Computed values

crystal; system; functional; remark; thermochemical threshold energy at 0 K [eV]
H⁻ production by DEA to gas-phase In(O)H with InO as the neutral fragment; -; ωB97M-V//ωB97X-D3(BJ); not checked against measurements; 1.60
gas-phase dissociative ionization e⁻ + Si(OMe)3(OAc) → Si(OMe)2(OAc) + OCH3⁺ (rearranged) + 2 e⁻; -; r²SCAN-D4//ωB97X-D3(BJ); not checked against measurements; 12.10
formation of the CH₃CHCl⁺/H⁻ ion pair in electron collisions with free C₂H₅Cl molecules; parent molecule: chloroethane; B2GP-PLYP-D3(BJ)//ωB97X-D3(BJ); not checked against measurements; 11.33
process FeCl₂(CO)₄(g) + e⁻ → FeCl(CO)₄(g) + Cl⁺(g) + 2e⁻; -; ωB97M-V//ωB97X-D3(BJ); "not checked against measurements; far from the other functionals; the double hybrid and the other functionals disagree"; 15.75
gas-phase dissociative ionization e⁻ + i-C3F7I → CF3CFI + CF3⁺ + 2 e⁻; parent molecule: heptafluoro-2-iodopropane; B2GP-PLYP-D3(BJ)//ωB97X-D3(BJ); this method's mean absolute error is over its lab check's limit; 12.69
the gas-phase dissociative ionization e⁻ + FeF2(CO)4 → FeF(CO)4⁺ + F + 2 e⁻; -; B2GP-PLYP-D3(BJ)//ωB97X-D3(BJ); "not checked against measurements; a ground state's spin is unsure"; 11.03
gas-phase dissociative ionization e⁻ + AlCpH → AlCp + H⁺ + 2 e⁻; -; CCSD(T)//ωB97X-D3(BJ); not checked against measurements; 14.73
gas-phase dissociative ionization e⁻ + Ta(O)Me2 → TaMe2 + O⁺ + 2 e⁻; -; ωB97M-V//ωB97X-D3(BJ); not checked against measurements; 21.92
Cl⁻ production by DEA to gas-phase ZrF₃Cl with ZrF₃ as the neutral fragment; -; PBE0-D3(BJ)//ωB97X-D3(BJ); not checked against measurements; 1.52
gas-phase dissociative ionization e⁻ + Mo(acac)2 → Mo(acac) + acac⁺ (rearranged) + 2 e⁻; acac: acetylacetonato; r²SCAN-D4//ωB97X-D3(BJ); "not checked against measurements; a ground state's spin is unsure"; 13.85
gas-phase dissociative electron attachment e⁻ + SiMe3(dmae) → SiMe3⁻ + dmae; dmae: 2-dimethylaminoethoxo; B2GP-PLYP-D3(BJ)//ωB97X-D3(BJ); not checked against measurements; 4.32
gas-phase ion-pair formation e⁻ + RuCpEt(CO)2 → RuCpEt(CO)⁻ (rearranged) + CO⁺ + e⁻; -; PBE0-D3(BJ)//ωB97X-D3(BJ); not checked against measurements; 14.94
dissociative (e,2e) ionization of gas-phase In(SH)₂ to SH⁺ and neutral In(SH); -; r²SCAN-D4//ωB97X-D3(BJ); not checked against measurements; 11.91
gas-phase dissociative ionization e⁻ + TeCl(NEtMe) → TeCl + NEtMe⁺ (rearranged) + 2 e⁻; -; r²SCAN-D4//ωB97X-D3(BJ); not checked against measurements; 7.14
gas-phase dissociative ionization e⁻ + MoCl(NMe2) → MoCl + NMe2⁺ + 2 e⁻; -; ωB97M-V//ωB97X-D3(BJ); "not checked against measurements; unsure, as CCSD(T) disagrees; a ground state's spin is unsure; the ion is taken intact, though it has a lower isomer"; 11.74
electron-impact polar dissociation of VH gas to H⁻ + V⁺; -; B2GP-PLYP-D3(BJ)//ωB97X-D3(BJ); not checked against measurements; 8.45
gas-phase ion-pair formation e⁻ + Ru(chd)(CO) → Ru(chd)⁻ + CO⁺ + e⁻; chd: 1,3-cyclohexadiene; B2GP-PLYP-D3(BJ)//ωB97X-D3(BJ); not checked against measurements; 16.16
the gas-phase ion-pair formation e⁻ + Si(SiH3)Cl2 → SiCl2⁻ + SiH3⁺ + e⁻; -; ωB97M-V//ωB97X-D3(BJ); not checked against measurements; 8.30
gas-phase dissociative ionization e⁻ + SnF4(NMe3) → SnF3(NMe3)⁺ + F + 2 e⁻; -; PBE0-D3(BJ)//ωB97X-D3(BJ); not checked against measurements; 11.83
gas-phase dissociative electron attachment e⁻ + HfCl(NMe2) → HfCl⁻ + NMe2; -; PBE0-D3(BJ)//ωB97X-D3(BJ); "not checked against measurements; the spin-orbit correction may lower a closed shell slightly too much"; 3.49
dissociative attachment of a free electron to SnClI (gas phase, products SnCl⁻ and I); -; B2GP-PLYP-D3(BJ)//ωB97X-D3(BJ); not checked against measurements; 1.47
gas-phase dissociative electron attachment e⁻ + TiCpH3 → TiCpH2⁻ + H; -; r²SCAN-D4//ωB97X-D3(BJ); not checked against measurements; 1.50
gas-phase dissociative ionization e⁻ + Se(OEt) → Se⁺ + OEt + 2 e⁻; -; CCSD(T)//ωB97X-D3(BJ); "not checked against measurements; a structure keeps a stray imaginary mode"; 11.98
gas-phase dissociative electron attachment e⁻ + SiCpH3 → SiH3 + Cp⁻; -; B2GP-PLYP-D3(BJ)//ωB97X-D3(BJ); not checked against measurements; 1.16
formation of the GaF(OH)⁺/F⁻ ion pair in electron collisions with free GaF₂(OH) molecules; -; PBE0-D3(BJ)//ωB97X-D3(BJ); not checked against measurements; 10.35
gas-phase dissociative ionization e⁻ + SnF4(thf) → SnF3(thf)⁺ + F + 2 e⁻; thf: tetrahydrofuran; B2GP-PLYP-D3(BJ)//ωB97X-D3(BJ); not checked against measurements; 12.12
the gas-phase dissociative electron attachment e⁻ + SiMe(NHMe) → SiMe + NHMe⁻; -; ωB97M-V//ωB97X-D3(BJ); not checked against measurements; 3.96
the gas-phase dissociative ionization e⁻ + ZrEtCl3 → ZrCl3 + C2H5⁺ + 2 e⁻; -; PBE0-D3(BJ)//ωB97X-D3(BJ); not checked against measurements; 10.91
the gas-phase dissociative ionization e⁻ + HfCpBr → HfBr + Cp⁺ + 2 e⁻; -; CCSD(T)//ωB97X-D3(BJ); "not checked against measurements; a ground state's spin is unsure"; 13.03
the gas-phase dissociative ionization e⁻ + CHF2O → CHF2⁺ + O + 2 e⁻; parent molecule: difluoromethoxy radical; PBE0-D3(BJ)//ωB97X-D3(BJ); not checked against measurements; 13.04
process GeHCl(g) + e⁻ → GeH(g) + Cl⁺(g) + 2e⁻; -; B2GP-PLYP-D3(BJ)//ωB97X-D3(BJ); not checked against measurements; 16.88
Cl⁻ production by DEA to gas-phase ReO₂Cl₂ with ReO₂Cl as the neutral fragment; -; PBE0-D3(BJ)//ωB97X-D3(BJ); not checked against measurements; -0.17